First-principles data

1. Ru at the Σ5 (310)[001] symmetric tilt grain boundary in fcc Ir, substitutional at Ir site, 1.07 solute atoms/nm²: r²SCAN min. Ru-Ir interatomic distance, d_min 2.63 Å, Bader charge qB of the Ru impurity 0.42 e, grain boundary expansion relative to the clean boundary, measured along the boundary normal -0.01 Å